When a (001)-oriented surface of orthorhombic SrCa2Te3 (space group Immm) (20.4 Å film) is calculated with r²SCAN, the surface energy is 0.72 J/m2. We ran HISS on a (100)-oriented surface of tetragonal Sc4Bi2O (space group I4/mmm) (4.3 Å film) (remark: doubtful: it includes the strain energy of another functional's geometry) and found that its surface energy is 0.87 J/m2.